rev-vdW-DF2 gives a 4-atom Ir cluster on monolayer MoS2 (lowest form found, unreacted with the surface) (remark: the same calculation in r2SCAN+rVV10 missed its lab check) a cluster binding energy per atom vs. separated adatoms on the surface (positive = bound) of 1.27 eV, a ΔE per atom relative to bulk metal of 2.99 eV and an E$_{bind}$ per atom, free-atom reference (positive = stable) of 4.72 eV.
harmonic transition-state theory on optB88-vdW//rev-vdW-DF2 gives the F-transfer step from adsorbed AlF$_{3}$ to the Ir(111) surface, AlF$_{3}$* → AlF$_{2}$* + F* (remark: the same calculation in rev-vdW-DF2 missed its lab check on barriers) a log10(k$_{1}$/s⁻¹), forward step, T = 200 °C of 1.2, a log10(k$_{1}$/s⁻¹), forward step, T = 300 °C of 3.2, a log10(k$_{1}$/s⁻¹), forward step, T = 400 °C of 4.7, a 300 °C reverse rate constant per site at unit coverages, log10(k/s⁻¹) of 11.9 and a log₁₀ of the surface reaction probability per collision from the gas phase at 300 °C of -2.6.